- BiSbTeSe2 (space group R3m), neutral Bi vacancy: r2SCAN+rVV10 M_tot(with vacancy) − M_tot(pristine) 0.00 μ_B